First-principles data

formula  symmetry  functional  result
Fe2CoPd9  P4/mmm  r2SCAN  site-resolved magnetic moment (Fe) 3.56 μB; site-resolved magnetic moment (Co) 2.36 μB
Ba2Ca4Bi3F2  No. 139  r2SCAN+rVV10  rigidity modulus 26.3 GPa; modulus of elasticity in tension 64.6 GPa; transverse contraction ratio 0.23; ρ 5.64 g/cc; bulk modulus B 39.7 GPa; universal anisotropy index (5G_V/G_R + K_V/K_R − 6) 0.37